Computed values

When Ba<sub>2</sub>HfO<sub>6</sub>Ti (Fm-3m) is calculated with r2SCAN, the volume per atom is 13.6 Å³/atom. When a film of Ru(0001) on NbN(110) is calculated with r²SCAN+rVV10, the work of interfacial separation per unit area is 4.29 J/m^2, the effective work of adhesion min(W<sub>sep</sub>, 2γ_metal) is 4.29 J/m^2, the Young–Dupré contact angle is 71.1 deg and the interfacial distance is 2.06 Å. We ran r²SCAN+rVV10 with HSE06 band edges on a film of Zn(0001) on corundum-type Al<sub>2</sub>O<sub>3</sub>(0001) and found that its Schottky barrier Φ<sub>n</sub> is 5.14 eV. When the La<sub>2</sub>Hf<sub>2</sub>O<sub>7</sub>(110) (Fd-3m)/PbTiO<sub>3</sub>(110) (Pm-3m) interface is calculated with r²SCAN+rVV10, the interface separation energy is 0.975 J/m^2, the smallest cross-interface atomic separation is 2.08 Å and the dipole-induced potential shift at the interface is 0.411 eV. When R-3m KNdTe2(10-11) on I-42m Cu2HgSiTe4(110) is calculated with r²SCAN+rVV10 with HSE06 band edges (remark: 4f levels left out), the valence band offset E<sub>v</sub>(film) − E<sub>v</sub>(substrate) is -0.202 eV and the conduction band offset E<sub>c</sub>(film) − E<sub>c</sub>(substrate) is 0.693 eV. We ran r2SCAN on the a-HfO<sub>2</sub>/AlMo interface (remark: a learned potential made the glass; this method failed a lab check: effective work function on HfO₂) and found that its effective workfunction Φ<sub>eff</sub> is 3.69 eV. When the Ir(111) (Fm-3m)/Mo<sub>3</sub>Te<sub>4</sub>(11-20) (R-3) interface is calculated with r²SCAN+rVV10, the interface separation energy is 2.20 J/m^2, the smallest cross-interface atomic separation is 2.59 Å and the contact potential difference Φ(film) − Φ(substrate) is 0.414 eV. When PbZrO<sub>3</sub>(011) (Pbam) on top of ZnCl<sub>2</sub>(100) (Pna2<sub>1</sub>) is calculated with r²SCAN+rVV10 with HSE06 band edges, the valence band offset E<sub>v</sub>(film) − E<sub>v</sub>(substrate) is 0.991 eV and the conduction band offset E<sub>c</sub>(film) − E<sub>c</sub>(substrate) is -1.04 eV. When ordered In<sub>0.75</sub>Ga<sub>0.25</sub>N (Pmn2<sub>1</sub>) is calculated with r2SCAN, the theoretical density is 6.77 g/cm^3, the formation energy with respect to competing phases is 15 meV per atom and the cohesive energy is 3.87 eV/atom. We ran G0W0 from r²SCAN, with the vacuum from r²SCAN on the (100) surface of Ca2Sb2O7 (Imma) and found that its IP (G0W0) is 7.71 eV and its G0W0 electron affinity is 3.15 eV. We ran r²SCAN+rVV10 with HSE06 band edges on a V<sub>2</sub>AlC(0001) (P6<sub>3</sub>/mmc) contact to AlSb(110) (F-43m) (remark: this method failed a lab check: a barrier's change between two metals on one substrate) and found that its Schottky barrier Φ<sub>n</sub> is 0.850 eV and its Schottky barrier Φ<sub>p</sub> is 0.704 eV. When GeO<sub>2</sub>(100) (P4<sub>2</sub>/mnm) on top of LiTaO<sub>3</sub>(11-20) (R3c) is calculated with r²SCAN+rVV10 with HSE06 band edges, the valence band offset E<sub>v</sub>(film) − E<sub>v</sub>(substrate) is 0.792 eV and the conduction band offset E<sub>c</sub>(film) − E<sub>c</sub>(substrate) is -0.702 eV.